First-principles data

Cu6SnO8 [No. 225], neutral Sn self-interstitial (Sn(i)), 30-atom cell by r2SCAN => max. displacement of host atoms 0.044 Å
ScAl5N6 [No. 156], neutral N self-interstitial (N(i)), 48-atom cell by HSE06 => max. displacement of host atoms 0.659 Å
La2Ni4AuSb3 [P-4m2], neutral Sb interstitial, 30-atom cell by r2SCAN => max. displacement of host atoms 2.309 Å
Rb2CaCdF6 [No. 225], neutral He interstitial (He(i)), 40-atom cell by r2SCAN => max. displacement of host atoms 0.283 Å
Mg4Pt5Cu [P4/mmm], neutral B interstitial, 40-atom cell by r2SCAN => max. displacement of host atoms 0.349 Å
Zr2Zn3 [P4/mbm], neutral Zr interstitial, 30-atom cell by r2SCAN => max. displacement of host atoms 0.888 Å
MgLa14Bi [No. 123], neutral Mg-on-La antisite defect (MgLa) (site 5 of 5), 32-atom cell by r2SCAN (remark: doubtful: the cells may differ in a second way, such as a distortion that only some of them made, so their differences needn't come from the stated change) => max. displacement of host atoms 0.408 Å
LiSrCuF6 [No. 149], neutral vacant F site (VF), 27-atom cell by HSE06 => max. displacement of host atoms 0.523 Å
CuMn2Ge2 [No. 51], neutral Cu self-interstitial (Cu(i)), 30-atom cell by r2SCAN => max. displacement of host atoms 0.319 Å
TaMo3Se4Te4 [No. 1], neutral Te self-interstitial (Te(i)), 24-atom cell by r2SCAN+rVV10 (remark: doubtful: the cells may differ in a second way, such as a distortion that only some of them made, so their differences needn't come from the stated change) => max. displacement of host atoms 1.165 Å
SiGe [No. 59], neutral Li interstitial (Li(i)), 32-atom cell by r2SCAN => max. displacement of host atoms 0.063 Å
TiCu2Ge [P4/mmm], neutral C interstitial, 32-atom cell by r2SCAN => max. displacement of host atoms 0.131 Å
Zn8S3Se4Te [No. 6], neutral Se self-interstitial (Se(i)), 32-atom cell by r2SCAN => max. displacement of host atoms 1.477 Å
PuRhGa [No. 157], neutral He interstitial (He(i)), 27-atom cell by PBEsol (remark: not the ground state) => max. displacement of host atoms 0.327 Å
HZO (HfZrO4) [No. 109], neutral vacant O site (VO) (site 3 of 5), 48-atom cell by r2SCAN => max. displacement of host atoms 0.082 Å
La3Pt4Ge2Si2 [No. 71], neutral La self-interstitial (La(i)), 33-atom cell by r2SCAN => max. displacement of host atoms 1.355 Å
BaZn2Ga6 [P4/mmm], neutral H interstitial, 36-atom cell by PBEsol => max. displacement of host atoms 0.105 Å
Ca3PdGe3 [No. 63], neutral Ge self-interstitial (Ge(i)), 28-atom cell by r2SCAN (remark: doubtful: a label or description may not fit the structure that was computed) => max. displacement of host atoms 1.553 Å
HfSnTe4 [No. 36], neutral Xe interstitial (Xe(i)), 36-atom cell by r2SCAN+D3(BJ) => max. displacement of host atoms 2.432 Å
Hf2TiSiO8 [Cmm2], neutral O vacancy (site 3 of 4), 24-atom cell by r2SCAN => max. displacement of host atoms 0.626 Å
manganese dioxide (MnO2) [No. 58], neutral Li interstitial (Li(i)), 24-atom cell by PBEsol => max. displacement of host atoms 0.142 Å
YCu4Ga [Cmmm], neutral Y interstitial, 36-atom cell by PBEsol => max. displacement of host atoms 1.985 Å
actinium oxide (Ac2O3) [No. 164], neutral O self-interstitial (O(i)), 30-atom cell by r2SCAN => max. displacement of host atoms 0.705 Å
Fe6AlSn [No. 123], neutral B interstitial (B(i)), 32-atom cell by PBEsol => max. displacement of host atoms 0.496 Å